Simulation summary

PBEsol on rescaled r2SCAN geometries run on hexagonal tantalum nitride (P-6m2, #187), cleavage fracture on a (10-10) plane decorated with Si_N substitutional defects, WC-type, 1/4 Si per primitive surface cell (2.95 per nm²), neutral, cleavage plane between layers spaced 1.70 Å, one side N-terminated, the other Ta-terminated (remark: not checked against measurements; may be of another magnetic state; the clean faces are a reconstruction, which may need heat to form) finished: change in the relaxed work of separation per Si atom (its segregation energy from the crystal to the new surface, negative if it embrittles) = -3.12 eV, relative change in the relaxed work of separation (from the pure crystal's) = -35.4 %, relaxed work of separation (both faces together) = 2.71 J/m²